{"compound": "ZnGaBiTe", "space_group": "R3m", "system": "temperature: 300, grain: 50", "method": "Boltzmann equation in PET-MAD (on a structure that the potential relaxed and DFT didn't)", "phonon mean free path at which the normalized cumulative κL reaches 0.5 (BTE with an MLFF, T = 300 K) [nm]": 300.0, "κl,avg (grain size 50 nm, 300 K, MLIP-BTE) [W/m·K]": 3.6}
{"compound": "YbHfB2O6", "space_group": "R-3", "system": "temperature: 300", "method": "Boltzmann equation in PET-OMat (on a structure that the potential relaxed and DFT didn't)", "phonon mean free path at which the normalized cumulative κL reaches 0.5 (BTE with an MLFF, T = 300 K) [nm]": 31.9}
{"compound": "Na2TlLuO4", "space_group": "P2/m", "system": "temperature: 300", "method": "Boltzmann equation in PET-MAD (on a structure that the potential relaxed and DFT didn't)", "phonon mean free path at which the normalized cumulative κL reaches 0.5 (BTE with an MLFF, T = 300 K) [nm]": 24.1}
{"compound": "HfZrBr2Cl2", "space_group": "P-6m2", "system": "temperature: 300", "method": "Boltzmann equation in PET-MAD (on a structure that the potential relaxed and DFT didn't)", "phonon mean free path at which the normalized cumulative κL reaches 0.5 (BTE with an MLFF, T = 300 K) [nm]": 69.5}
{"compound": "LiVN2", "space_group": "P4/nmm", "system": "temperature: 300", "method": "Boltzmann equation in PET-OMat (on a structure that the potential relaxed and DFT didn't)", "phonon mean free path at which the normalized cumulative κL reaches 0.5 (BTE with an MLFF, T = 300 K) [nm]": 17.9}
{"compound": "Na2TlYO4", "space_group": "P2/m", "system": "temperature: 300", "method": "Boltzmann equation in PET-MAD (on a structure that the potential relaxed and DFT didn't)", "phonon mean free path at which the normalized cumulative κL reaches 0.5 (BTE with an MLFF, T = 300 K) [nm]": 14.5}
{"compound": "BaGeB2O6", "space_group": "R-3", "system": "temperature: 300", "method": "Boltzmann equation in PET-MAD (on a structure that the potential relaxed and DFT didn't)", "phonon mean free path at which the normalized cumulative κL reaches 0.5 (BTE with an MLFF, T = 300 K) [nm]": 22.0}
{"compound": "NaBaP", "space_group": "P-62m", "system": "temperature: 300", "method": "Boltzmann equation in PET-MAD (on a structure that the potential relaxed and DFT didn't)", "phonon mean free path at which the normalized cumulative κL reaches 0.5 (BTE with an MLFF, T = 300 K) [nm]": 29.7}